Cd4MnTe5 (space group I-4), temperature: 300, grain: 50, mass of: Mn, mass: 112.4 by Boltzmann equation in r²SCAN, with Mn's mass set to 112.4 (remark: without scattering by spins) → phonon thermal conductivity along the b axis at T = 300 K from r²SCAN Boltzmann transport calculations with the mass of one atomic species modified 5.38 W/mK, κ_ph ∥ c (300 K, phonon BTE, DFT-r2SCAN, modified mass for one element) 5.02 W/mK, mean phonon thermal conductivity κ_ph for 50 nm grains at 300 K from the Boltzmann transport equation with r2SCAN force constants and an altered mass for one atomic species 1.69 W/mK
Sc2MnH6 (space group Fm-3m), temperature: 300, mass of: H, mass: 16.0 by Boltzmann equation in r²SCAN, with H's mass set to 16 (remark: without scattering by electrons or spins; metallic, and in good metals electrons carry most of the heat; the lattice part leaves out scattering by electrons, so may be too high) → phonon thermal conductivity along the b axis at T = 300 K from r²SCAN Boltzmann transport calculations with the mass of one atomic species modified 3.54 W/mK, κ_ph ∥ c (300 K, phonon BTE, DFT-r2SCAN, modified mass for one element) 3.54 W/mK
Cd2Sn2Bi3P (space group C2), temperature: 300, mass of: Bi, mass: 121.8 by Boltzmann equation in r²SCAN+rVV10, with Bi's mass set to 121.8 (remark: without scattering by electrons; metallic, and in good metals electrons carry most of the heat; the lattice part leaves out scattering by electrons, so may be too high) → phonon thermal conductivity along the b axis at T = 300 K from r²SCAN Boltzmann transport calculations with the mass of one atomic species modified 1.26 W/mK, κ_ph ∥ c (300 K, phonon BTE, DFT-r2SCAN, modified mass for one element) 1.17 W/mK
Ba3Co2O9 (space group R-3c), temperature: 300, mass of: Co, mass: 300.0 by Boltzmann equation in r²SCAN, with Co's mass set to 300 (remark: without scattering by spins) → phonon thermal conductivity along the b axis at T = 300 K from r²SCAN Boltzmann transport calculations with the mass of one atomic species modified 2.61 W/mK, κ_ph ∥ c (300 K, phonon BTE, DFT-r2SCAN, modified mass for one element) 1.96 W/mK
Sc2GaP (space group Cmcm), temperature: 300, grain: 20, mass of: Ga, mass: 209.0 by Boltzmann equation in r²SCAN+rVV10, with Ga's mass set to 209 (remark: without scattering by electrons; metallic, and in good metals electrons carry most of the heat; the lattice part leaves out scattering by electrons, so may be too high) → phonon thermal conductivity along the b axis at T = 300 K from r²SCAN Boltzmann transport calculations with the mass of one atomic species modified 3.96 W/mK, κ_ph ∥ c (300 K, phonon BTE, DFT-r2SCAN, modified mass for one element) 13.89 W/mK, mean phonon thermal conductivity κ_ph for 20 nm grains at 300 K from the Boltzmann transport equation with r2SCAN force constants and an altered mass for one atomic species 3.79 W/mK